Simulation summary

crystal & space group & case & method & remark & highest Γ-point phonon frequency [cm-1] \\
\hline
BaPdSiGe2 & I4mm & +3% biaxial strain in the (100) plane & DFT-r2SCAN & without LO-TO splitting & 257 \\